First-principles data

Task: estimate the r2SCAN meta-GGA result for NbSi (Pnma).
Answer: mean specific surface energy of the Wulff polyhedron 1.535 J/m², Wulff area fraction of the main facet family 44 %, Wulff shape flatness 1.09, elongation of the Wulff shape 1.26, Wulff crystal sphericity 0.90 and formation energy of a 5 nm nanoparticle -0.394 eV/atom

Task: estimate the r2SCAN meta-GGA result for MgNb₂Al₄ (I4/mmm).
Answer: mean specific surface energy of the Wulff polyhedron 1.58 J/m², Wulff area fraction of the main facet family 29 %, Wulff shape flatness 1.13, elongation of the Wulff shape 1, Wulff crystal sphericity 0.96 and formation energy of a 5 nm nanoparticle 0.053 eV/atom

Task: estimate the r2SCAN meta-GGA result for Hf₃Se₂ (P6₃/mmc).
Answer: mean specific surface energy of the Wulff polyhedron 1.54 J/m², Wulff area fraction of the main facet family 36 %, Wulff shape flatness 1.107, elongation of the Wulff shape 1, Wulff crystal sphericity 0.94 and formation energy of a 5 nm nanoparticle -0.845 eV/atom

Q: What does r2SCAN+U give for Sr2MnTiO6 (Fm-3m)?
A: The mean specific surface energy of the Wulff polyhedron is 1.37 J/m², the Wulff shape flatness is 1, the elongation of the Wulff shape is 1, the Wulff crystal sphericity is 0.97 and the formation energy of a 5 nm nanoparticle is -2.890 eV/atom.

Q: What does r2SCAN+rVV10 give for ZnTe (F-43m)?
A: The mean specific surface energy of the Wulff polyhedron is 0.443 J/m², the Wulff area fraction of the main facet family is 98 %, the Wulff shape flatness is 1, the elongation of the Wulff shape is 1, the Wulff crystal sphericity is 0.91 and the formation energy of a 5 nm nanoparticle is -0.430 eV/atom.
Measurements on ZnTe (F-43m) find a surface energy of 0.56 J/m² ((110) face, fracture energy, fracture experiments).

Task: estimate the r2SCAN meta-GGA result for Hf₃InN (Pm-3m).
Answer: mean specific surface energy of the Wulff polyhedron 1.53 J/m², Wulff area fraction of the main facet family 49 %, Wulff shape flatness 1, elongation of the Wulff shape 1, Wulff crystal sphericity 0.94 and formation energy of a 5 nm nanoparticle -0.582 eV/atom

Task: estimate the r2SCAN meta-GGA result for TiNb₄In (Cm).
Answer: mean specific surface energy of the Wulff polyhedron 1.97 J/m², Wulff shape flatness 1.006, elongation of the Wulff shape 1.04, Wulff crystal sphericity 0.95 and formation energy of a 5 nm nanoparticle 0.282 eV/atom

Q: What does GGA-PBEsol give for Cu₄SiP₈ (I4₁/a)?
A: The mean specific surface energy of the Wulff polyhedron is 0.90 J/m², the Wulff area fraction of the main facet family is 36 %, the Wulff shape flatness is 1.05, the elongation of the Wulff shape is 1, the Wulff crystal sphericity is 0.955 and the formation energy of a 5 nm nanoparticle is -0.058 eV/atom.

Task: estimate the r2SCAN meta-GGA result for Li₄MgSi (P-3m1).
Answer: mean specific surface energy of the Wulff polyhedron 0.62 J/m², Wulff area fraction of the main facet family 33 %, Wulff shape flatness 1, elongation of the Wulff shape 1.01, Wulff crystal sphericity 0.94 and formation energy of a 5 nm nanoparticle -0.104 eV/atom

Task: estimate the r2SCAN meta-GGA result for Zr₄N₃ (C2/m).
Answer: mean specific surface energy of the Wulff polyhedron 1.67 J/m², Wulff area fraction of the main facet family 63.1 %, Wulff shape flatness 1.03, elongation of the Wulff shape 1, Wulff crystal sphericity 0.83 and formation energy of a 5 nm nanoparticle -1.497 eV/atom

Task: estimate the GGA-PBEsol result for Ta₂BS (P6₃/mmc).
Answer: mean specific surface energy of the Wulff polyhedron 1.986 J/m², Wulff area fraction of the main facet family 36 %, Wulff shape flatness 1.5, elongation of the Wulff shape 1, Wulff crystal sphericity 0.90 and formation energy of a 5 nm nanoparticle -0.695 eV/atom

Task: estimate the r2SCAN meta-GGA result for Ba₁₂V₄O₁₉ (C2).
Answer: mean specific surface energy of the Wulff polyhedron 0.60 J/m², Wulff area fraction of the main facet family 30 %, Wulff shape flatness 1.025, elongation of the Wulff shape 1.14, Wulff crystal sphericity 0.94 and formation energy of a 5 nm nanoparticle -2.788 eV/atom

Task: estimate the r2SCAN meta-GGA result for L12 Ni₃Ge.
Answer: mean specific surface energy of the Wulff polyhedron 1.937 J/m², Wulff shape flatness 1, elongation of the Wulff shape 1, Wulff crystal sphericity 0.93 and formation energy of a 5 nm nanoparticle -0.072 eV/atom

Q: What does r2SCAN meta-GGA give for Hf₄AlSi (P4/mcc)?
A: The mean specific surface energy of the Wulff polyhedron is 2.13 J/m², the Wulff shape flatness is 1.034, the elongation of the Wulff shape is 1, the Wulff crystal sphericity is 0.97 and the formation energy of a 5 nm nanoparticle is -0.229 eV/atom.

Q: What does r2SCAN meta-GGA give for ordered CdSe₀.₂₅S₀.₇₅ (P-43m)?
A: The mean specific surface energy of the Wulff polyhedron is 0.44 J/m², the Wulff area fraction of the main facet family is 99 %, the Wulff shape flatness is 1, the elongation of the Wulff shape is 1, the Wulff crystal sphericity is 0.91 and the formation energy of a 5 nm nanoparticle is -0.701 eV/atom.

Q: What does r2SCAN+rVV10 give for Li₂CdGeS₄ (Pmn2₁)?
A: The mean specific surface energy of the Wulff polyhedron is 0.50 J/m² and the formation energy of a 5 nm nanoparticle is -0.904 eV/atom.